ZrAl3-type Pd₃In (space group No. 139), -1% strain applied along the [001] axis / r2SCAN meta-GGA / average lateral strain 0.439 %
triclinic barium platinum telluride BaPtTe₆ (space group No. 2) / SevenNet-l3i5 (machine-learned potential) / volume per atom 44 Å³ per atom
TaAl (space group P21/m) / HSE06 hybrid DFT / calculated energy gap 0.0 eV; vs expt.: TaAl (phase not stated): band gap = 0 eV (metallic, no gap)
hexagonal hafnium diboride, uniaxial strain ∥ [112̄0]: +3%, transverse dimensions constant / PET-OMAD-S (machine-learned potential) / strain-induced change in total energy 14.59 meV/atom / uniaxial stress (+ tensile, − compressive) 15.45 GPa
SrSnTe2 (space group Cm) / PET-MAD-S 1.6 (machine-learned potential) / volume per atom 36 Å³ per atom
Pt2Mo-type MoNi₂ (space group No. 71), (001) plane strained biaxially by -3% / HSE06 hybrid DFT / density of states N(E) averaged over approximately E_F ± 0.2 eV 0.416 states/eV per atom / average electron speed at the Fermi level 5.991 10⁵ m/s / strain-induced change in total energy 34.56 meV/atom / mean in-plane stress σ_∥ (positive = tensile) -15.84 GPa
tetragonal strontium aluminum tantalate (space group No. 123) / r2SCAN meta-GGA / density 6.588 g/cm3 / ⟨d_NN⟩ 2.084 Å / a-axis length 3.932 Å / c 7.813 Å / mean Sr-site bond distance (CN = 12) 2.782 Å
8H-SiC (space group P63mc), -3% uniaxial strain along [1-100] / r²SCAN+D3(BJ)-ATM / lowest zone-center optical phonon frequency (negative if imaginary) 112.8 1/cm / one-third of the trace of the high-frequency dielectric tensor 6.545 / n_∞ (orientational average) 2.558; vs expt.: unstrained SiC (2H, P63mc): refractive index = 2.6686 (at 500 nm); unstrained SiC (phase not stated): electronic permittivity = 6.7 (table mostly at 300 K)